First-principles data

rutile TiO2 with 2 Al for Ti and 1 O vacancy in 8 formula units (lowest arrangement found, (101) film clamped to the lattice of MoO2, space group P1) was studied in LDA (remark: not checked against measurements), where its strain energy relative to the unstrained cell equals 136.9 meV per formula unit, its average in-plane normal stress (positive in tension) equals 12.7 GPa, its imposed in-plane lattice strain via the basal cell edge (+ = tensile) equals 6.89 % and its imposed in-plane lattice strain via the c-axis length (+ = tensile) equals -5.78 %. Within PBEsol, SrTiO3 with the perovskite structure ((110)-oriented film under -1% biaxial strain, space group Cm) (remark: not checked against measurements; its symmetry isn't settled) is found to have a strain energy relative to the unstrained cell of 9.4 meV per formula unit and an average in-plane normal stress (positive in tension) of -2.9 GPa. Within PBEsol, TiO2:Al (rutile, 2 Al_Ti + 1 V_O in 8 f.u.) ((101) epilayer, +2% biaxial strain, most stable atomic arrangement identified, sp. gr. P1) (remark: not checked against measurements) is found to have a strain energy relative to the unstrained cell of 22.2 meV per formula unit and an average in-plane normal stress (positive in tension) of 5.6 GPa. perovskite-type SrTiO3 in which hafnium replaces 1 of the titanium atoms in 4 formula units (P4 film, (001) orientation, epitaxially clamped to SrVO3) was studied in r2SCAN+rVV10 (remark: not checked against measurements; for one orientation of the dopants), where its strain energy relative to the unstrained cell equals 92.7 meV per formula unit, its average in-plane normal stress (positive in tension) equals -9.3 GPa and its in-plane biaxial strain (tensile positive) equals -3.23 %. Within LDA, perovskite SrHfO3 ((001) film at -3% biaxial strain, space group I4/mcm) (remark: not checked against measurements; its symmetry isn't settled) is found to have a strain energy relative to the unstrained cell of 117.4 meV per formula unit and an average in-plane normal stress (positive in tension) of -7.9 GPa. Within PBEsol, Al/F co-substituted rutile TiO2 (1 Ti-site Al and 1 O-site F per 8 f.u.) ((110) film with in-plane lattice fixed to IrO2, most favorable arrangement found, space group Cm, No. 8) (remark: not checked against measurements) is found to have a strain energy relative to the unstrained cell of 138.2 meV per formula unit, an average in-plane normal stress (positive in tension) of 6.7 GPa, an imposed in-plane lattice strain via the basal cell edge (+ = tensile) of -2.40 % and an imposed in-plane lattice strain via the c-axis length (+ = tensile) of 7.49 %. Within PBEsol, rutile TiO2 with 2 Al for Ti and 1 O vacancy in 16 formula units (lowest arrangement found, (001) film clamped to the lattice of RuO2, space group Cm) (remark: not checked against measurements; the rutile cell can't hold a distortion that may lower it) is found to have a strain energy relative to the unstrained cell of 38.4 meV per formula unit, an average in-plane normal stress (positive in tension) of -8.3 GPa and an in-plane biaxial strain (tensile positive) of -2.48 %. Within PBEsol, perovskite-type SrTiO3 in which barium replaces 3 of the strontium atoms in 4 formula units (lowest arrangement found, (001) film clamped to the lattice of SrVO3, space group P4mm) (remark: not checked against measurements; functionals give different forms of the perovskite cell; for one orientation of the dopants) is found to have a strain energy relative to the unstrained cell of 136.5 meV per formula unit, an average in-plane normal stress (positive in tension) of -9.3 GPa and an in-plane biaxial strain (tensile positive) of -3.91 %. CaTiO3 with the perovskite structure ((111)-oriented film under -2% biaxial strain, space group P21/c) was studied in r2SCAN+rVV10 (remark: not checked against measurements), where its strain energy relative to the unstrained cell equals 44.3 meV per formula unit and its average in-plane normal stress (positive in tension) equals -7.3 GPa. Within PBEsol, Al/F co-substituted rutile TiO2 (1 Ti-site Al and 1 O-site F per 8 f.u.) (most stable candidate in the search, 0% biaxially strained (001) layer with monoclinic Cm symmetry) (remark: not checked against measurements) is found to have a strain energy relative to the unstrained cell of 0.0 meV per formula unit and an average in-plane normal stress (positive in tension) of 0.0 GPa. Within r2SCAN+rVV10, perovskite BaTiO3 ((001) film at +3% biaxial strain, space group Amm2) (remark: not checked against measurements) is found to have a strain energy relative to the unstrained cell of 40.8 meV per formula unit and an average in-plane normal stress (positive in tension) of 3.5 GPa. Within r2SCAN+rVV10, the rutile phase of TiO2 ((100) film strained 25% of the way to the lattice of WO2, space group Pnnm) (remark: not checked against measurements) is found to have a strain energy relative to the unstrained cell of 11.1 meV per formula unit, an average in-plane normal stress (positive in tension) of -2.1 GPa, an imposed in-plane lattice strain via the basal cell edge (+ = tensile) of 1.65 % and an imposed in-plane lattice strain via the c-axis length (+ = tensile) of -1.51 %. rutile TiO2 with 2 Al for Ti and 1 O vacancy in 16 formula units (lowest arrangement found, (101) film strained 50% of the way to the lattice of IrO2, space group Cm) was studied in r2SCAN+rVV10 (remark: not checked against measurements; the rutile cell can't hold a distortion that may lower it; functionals give different space groups; for one orientation of the dopants), where its strain energy relative to the unstrained cell equals 1.4 meV per formula unit, its average in-plane normal stress (positive in tension) equals -0.9 GPa, its imposed in-plane lattice strain via the basal cell edge (+ = tensile) equals -1.03 % and its imposed in-plane lattice strain via the c-axis length (+ = tensile) equals 3.74 %. perovskite SrTiO3 with 1 La for Sr and 1 Al for Ti in 4 formula units (lowest arrangement found, (001) film at -2% biaxial strain, space group P2) was studied in r2SCAN+rVV10 (remark: not checked against measurements; for one orientation of the dopants), where its strain energy relative to the unstrained cell equals 35.2 meV per formula unit and its average in-plane normal stress (positive in tension) equals -6.0 GPa. Within LDA, perovskite BaZrO3 ((001) film at -1% biaxial strain, space group I4/mcm) (remark: not checked against measurements) is found to have a strain energy relative to the unstrained cell of 9.0 meV per formula unit and an average in-plane normal stress (positive in tension) of -2.6 GPa. Within LDA, MgO in the rock-salt structure with Be occupying 4 of the 16 Mg sites in the cell ((111) thin film with -1% in-plane biaxial strain, single quasirandom configuration, P1 space group) (remark: not checked against measurements; for one orientation of the dopants) is found to have a strain energy relative to the unstrained cell of 3.7 meV per formula unit and an average in-plane normal stress (positive in tension) of -3.4 GPa.